First-principles data

## VMgO<sub>3</sub> (Cmcm)
HISS results
calculated widest gap near the Fermi level: 5.419 eV
calculated gap between filled and empty levels: 5.419 eV
largest spin moment on one atom: 0.782 μB